Simulation summary

NiScSn in P6̄2m, dilute limit of V doping; DFT-r2SCAN (remark: it replaces Sc); solution enthalpy at the solid solubility limit: 0.76 eV; solute misfit volume: -5.3 Å³ per solute atom; magnetic moment of the solute atom: 2.0 Bohr magnetons